With r2SCAN+rVV10, we obtain for SnW3Se8 (P-3m1) a density of states within about 0.4 eV of the Fermi level of 0.515 states/eV per atom.

Calculations on a neutral Zr vacancy (next to 3 Mg and 9 Zr) in Mg3Zr4 (P63/m) (28-atom cell) with DFT (PBEsol) yield a density of states within about 0.4 eV of the Fermi level of 0.951 states/eV per atom.

With HSE06 hybrid DFT, we obtain for a neutral Ge vacancy in SrCuGe (P63/mmc) (24-atom cell) a density of states within about 0.4 eV of the Fermi level of 0.348 states/eV per atom.

With r2SCAN+SOC, we obtain for Ba2CuGa7 (Cmm2) (remark: doubtful) a density of states within about 0.4 eV of the Fermi level of 0.329 states/eV per atom.

Calculations on Co substituting for Zn in AgZn2Ga (P4/mmm) (1 in 16) with HSE06 hybrid DFT (remark: doubtful: the k-mesh, or the interpolation on it, may be too coarse) yield a density of states within about 0.4 eV of the Fermi level of 0.221 states/eV per atom.

With DFT-LDA, we obtain for an antimony dopant on a germanium site in YGe (Pnma, no. 62) (1-in-16 replacement) a density of states within about 0.4 eV of the Fermi level of 0.498 states/eV per atom.

Calculations on a ruthenium dopant on an iron site in Fe$_2$PtNi (I4/mmm, no. 139) (1-in-16 replacement) with r2SCAN meta-GGA yield a density of states within about 0.4 eV of the Fermi level of 0.603 states/eV per atom, a spin polarisation near the Fermi level of -46.05 % and a largest spin moment on one atom of 3.182 μB.

Calculations on an antimony dopant on a tungsten site in ditungsten carbide (W$_2$C) (P$\bar{3}$1m, no. 162) (1-in-18 replacement) with HSE06 hybrid DFT yield a density of states within about 0.4 eV of the Fermi level of 0.401 states/eV per atom.

With HSE03, we obtain for Ti$_2$RuNiGe$_2$ (Pmn2$_1$, no. 31) a density of states within about 0.4 eV of the Fermi level of 0.532 states/eV per atom.

Calculations on Mo substituting for Co in Ta2Co (I4/mcm) (1 in 8) with OFR2 yield a density of states within about 0.4 eV of the Fermi level of 0.993 states/eV per atom.

With r2SCAN+rVV10, we obtain for a neutral vanadium vacancy defect in ScV$_4$Al$_8$ (I4/mmm, no. 139) (26 atoms per supercell) a density of states within about 0.4 eV of the Fermi level of 0.688 states/eV per atom.

Calculations on a neutral Cu vacancy (4-fold site) in Sr2AgCu3P4 (P-4m2) (30-atom cell) with DFT-LDA yield a density of states within about 0.4 eV of the Fermi level of 0.383 states/eV per atom.

With r2SCAN meta-GGA, we obtain for a molybdenum dopant on an iron site in L12 Ni$_3$Fe (Pm$\bar{3}$m, no. 221) (25% Mo substitution) a density of states within about 0.4 eV of the Fermi level of 0.650 states/eV per atom, a spin polarisation near the Fermi level of -34.20 %, a net spin moment of the cell of 15.11 μB and a largest spin moment on one atom of 3.400 μB.

Calculations on a lead dopant on a tin site in Sr$_3$Ru$_4$Sn$_4$ (I$\bar{4}$3m, no. 217) (25% Pb substitution) with DFT-LDA yield a density of states within about 0.4 eV of the Fermi level of 0.691 states/eV per atom.

Calculations on V$_3$Mo$_3$Sn$_2$ (R32, no. 155) with r2SCAN meta-GGA yield a density of states within about 0.4 eV of the Fermi level of 0.533 states/eV per atom.

Calculations on rock-salt indium monoselenide with LAK yield a density of states within about 0.4 eV of the Fermi level of 0.452 states/eV per atom.